hybrid DFT (HSE06) predicts that CsK2RbAu2P2 (Pm) has a V/N of 31.5 Å³ per atom.

DSH gives Be2Cd3STe4 (R3m) a calculated energy band gap of 1.62 eV.

DFT (r2SCAN) gives Al3GaN2AsSb (Pmm2) an electronic density of states near the Fermi level (within about 0.4 eV) of 0.154 states/eV per atom and an ω_max(Γ) of the simulation cell of 773.2 cm-1.

evGW@r²SCAN gives BaBi2S2O4 (C2) a calculated energy band gap of 2.59 eV.

DFT (r2SCAN) predicts that Ga3AlP2Sb2 (Cmm2) (uniaxial [001] strain of +4.5%) has an E_strain of 12.85 meV per atom and a uniaxial stress σ (positive in tension) of 3.876 GPa.

MS0 predicts that AuInTe2 (P1) (+0.8% (001) biaxial strain) has an average in-plane stress (tensile positive) of 0.386 GPa.

PBEsol+SOC gives MnWPt10 (C2/m) (remark: not the ground state; doubtful) an electronic density of states near the Fermi level (within about 0.4 eV) of 0.916 states/eV per atom.

DFT (r2SCAN) gives ordered GaP0.5Sb0.5 (C2/m) an E_f of 0.01 eV/atom.

GFN1-xTB (tight binding) predicts that GaAlPAs (R3m) has a lowest optical phonon frequency at Γ (imaginary shown as negative) of 59.49 cm-1.

DFT-LDA gives V4Co4Si3Ge (P-43m) a mixing enthalpy with respect to F-43m VCoGe and F-43m VCoSi of 0.279 meV per atom.

DFT (r2SCAN) gives ordered Hg0.25Mg0.75Te (P-43m) a V/N of 34.2 Å³ per atom.

MACE-MPA-0 (machine-learned potential) predicts that Hf3Co2In3 (P-62m) has a lowest optical phonon frequency at Γ (imaginary shown as negative) of 62.74 cm-1.

DFT (PBEsol) gives NaSr2AsO (P4/mmm) a conduction-band effective mass of 0.18 m_0.

hybrid DFT (HSE06) predicts that CdHgZn2Te4 (Cm) (uniaxial [100] strain of -1%) has an a-axis lattice constant of 14.72 Å, a b of 4.489 Å, a unit-cell edge length c of 7.822 Å, a density of 6.216 g/cm3, a mean distance to the closest neighbouring atom of 2.700 Å and a shortest center-to-vertex distance in the Cd coordination polyhedron of 2.816 Å.

DFT (PBEsol) gives YScIn2N4 (R-3m) a V/N of 12.6 Å³ per atom.

DFT-LDA gives In2Al2PN3 (P3m1) an electronic density of states near the Fermi level (within about 0.2 eV) of 0.064 states/eV per atom.